Computed values

InGa2P3 (No. 156) (-1% uniaxial strain along [0001]) was studied in GFN1-xTB (tight binding), where its volume equals 23.3 Å³/atom.

Within DFT (PBE), Pb2SnTiO6 (R3m) (remark: without LO-TO splitting) is found to have a highest zone-center phonon frequency of 739 cm-1.

Within DFT (PBE), CdZnSSe (No. 25) (+2% biaxial strain in the (010) plane, other dimensions held) (remark: doubtful) is found to have a static dielectric constant of 11.7.

α-GeTe (+1.2% uniaxial strain along [0001]) was studied in RPBE, where its lowest optical phonon at the zone centre (negative if imaginary) equals 106.9 cm⁻¹.